At the mBJ level, P substituting for O (next to 1 Ge, 1 Si and 1 Sn) in Sn2SiGeO8 (Immm) (1 in 16) shows a net spin moment of the cell of 1 μB and a largest spin moment on one atom of 0.508 μB.
At the PET-MAD-S 1.6 (machine-learned potential) level, Ti4VN5 (#71) shows a bulk modulus of 265 GPa.
At the DFT (PBE) level, the neutral Ag self-interstitial in Ag3Sb (#59) (supercell of 32 atoms, under silver-rich conditions) shows a formation energy of 1.89 eV.
According to DFT (PBE), the (010) surface of In3AlGaAs5 (Cm) (8.4 Å film) has an electron affinity of 3.94 eV.
At the DFT (PBE) level, a neutral H interstitial in wurtzite GaN (P63mc) (36-atom cell, N-rich) (remark: doubtful: it includes the strain energy of another functional's geometry) shows a formation energy of 3.27 eV.
At the r2SCAN meta-GGA level, the (11-20) surface of CdHg2Te3 (P3m1) (9.2 Å film) shows an electron affinity of 4.10 eV.
At the DFT (PBEsol) level, a (100)-oriented surface of RuRh5 (#12) (d_slab = 5.7 Å) shows a mean distance to the nearest neighbour of 2.602 Å, a distance between the film's outermost nuclei of 3.594 Å and a shortest distance between two atoms of 2.599 Å.
At the r2SCAN meta-GGA level, the (001) surface of B20 NiSi (P213) (6.7 Å film) shows a density of states within about 0.2 eV of the Fermi level of 0.353 states/eV per atom.
At the DFT (PBEsol) level, Pb substituting for In (next to 6 In and 6 Nb) in TiNbInC (P-6m2) (1 in 8) shows a lattice constant a of 3.115 Å, a lattice constant c of 14.31 Å, a mean distance from the doped site to its 12 nearest neighbours of 3.071 Å and a change in volume per atom of 0.369 %.
At the r2SCAN meta-GGA level, a (11-20)-oriented surface of Ga2AlBAs4 (#156) (d_slab = 5.8 Å) shows an ionization potential of 5.29 eV.
According to DFT (PBE), a (110)-oriented surface of ScInN2 (#123) (d_slab = 9.1 Å) has an ionization potential of 3.78 eV.
According to DFT-LDA, a two-dimensional crystal of germanium(II) sulfide (GeS) has an ionization potential of 4.64 eV.
According to GFN1-xTB (tight binding), a neutral monovacancy in fcc iridium (36-atom host supercell, chemical potentials taken from the elemental phases) has a formation energy of -0.11 eV. In experiments on Ir (Fm-3m), the vacancy formation energy is 1.97 eV.
According to PBE+D2, a two-dimensional crystal of MoSeTe (#164) (layer count 3) has a cleavage energy of 0.48 J/m2.
According to DFT (PBE), Ni3Cd2Sn2 (#12) has a density of states within about 0.2 eV of the Fermi level of 0.554 states/eV per atom.
According to DFT (PBEsol), a Pb dopant on an Al site (site 2 of 3) in GaAl3N4 (#8) (+2.4% biaxial strain in the (001) plane ({10-11} of the parent hexagonal lattice), 8.33% Pb doping) has a lattice constant a of 11.56 Å, a lattice constant b of 3.205 Å, a lattice constant c of 5.457 Å, a mean distance from the doped site to its 4 nearest neighbours of 2.225 Å and a change in volume per atom of 2.068 %.